{"formula": "CeOCl (cerium(III) oxychloride)", "sg": "P4/nmm", "xc": "r2SCAN+U", "ratio of bulk to shear moduli (K/G)": 2.00, "longitudinal wave velocity [km/s]": 4.81, "shear sound velocity [km/s]": 2.63, "Debye-averaged speed of sound [km/s]": 2.94, "θD [K]": 327, "κ_min [W/m-K]": 0.78}
{"formula": "CaY₃Zn₂", "sg": "P4/mmm", "xc": "r2SCAN", "calculated energy band gap [eV]": 0.0}
{"formula": "K₂PtCl₃F", "sg": "Amm2", "xc": "r2SCAN+SOC", "hole-band spin splitting [meV]": 19, "conduction-band spin splitting [meV]": 0.00, "conduction-band spin-splitting constant α [eV Å]": 0.06}
{"formula": "CaFe2Al3", "sg": "Cmcm", "xc": "r2SCAN", "formation energy from the elements [eV/atom]": -0.2}
{"formula": "Cd₂Br₃Cl", "sg": "Pm", "xc": "HSE06", "calculated energy band gap [eV]": 4.1}
{"formula": "Ba₄MgIn₂", "sg": "R3̄m", "xc": "r2SCAN", "ħω_p [eV]": 1.87, "Fermi-surface rms average of vF [×10⁵ m/s]": 2.45, "ρλ [×10⁻¹⁶ Ω m²]": 36.8, "lowest plasma frequency ωp [eV]": 1.73, "largest intraband plasma frequency [eV]": 1.94, "figure of merit ρλ along the optimal transport axis [×10⁻¹⁶ Ω m²]": 34.5}
{"formula": "Sr3AlHO4", "sg": "I4/mcm", "xc": "r2SCAN", "elastic constant C11 [GPa]": 142, "elastic constant C12 [GPa]": 56.5, "elastic constant C13 [GPa]": 61.3, "elastic constant C33 [GPa]": 209, "elastic constant C44 [GPa]": 71.7, "elastic constant C66 [GPa]": 59.8}
{"formula": "C₁₄H₁₃N₃O₂S", "sg": "P1̄", "xc": "r2SCAN+rVV10", "volume per atom [Å3/atom]": 9}
{"formula": "Zr₆Rh₅Pt", "sg": "Immm", "xc": "r2SCAN", "imaginary part of the interband dielectric function at 0.5 eV": 135, "imaginary part of the interband dielectric function at 0.75 eV": 54, "imaginary part of the interband dielectric function at 1 eV": 31, "imaginary part of the interband dielectric function at 1.25 eV": 22, "imaginary part of the interband dielectric function at 1.5 eV": 17, "imaginary part of the interband dielectric function at 2 eV": 9.9}
{"formula": "Y6Mg23Co", "sg": "Fm-3m", "xc": "r2SCAN", "magnetization M [Bohr magnetons per atom]": 0.0}
{"formula": "CaLaCuAu", "sg": "F-43m", "xc": "r2SCAN", "absorption cross section per unit volume of a small sphere in water from 400 to 700 nm [μm²/μm³]": 29, "absorption cross section per unit volume of a small sphere in water from 700 to 1350 nm [μm²/μm³]": 9.0}
{"formula": "Hf2TiBi2", "sg": "Cmc21", "xc": "r2SCAN", "EFG tensor eigenvalue Vzz for Ti [×10²¹ V/m²]": -4.73, "titanium electric field gradient (EFG) asymmetry parameter": 0.53, "Ti quadrupolar coupling constant CQ (absolute value) [MHz]": 28.3, "highest Ti NQR frequency [MHz]": 5.88}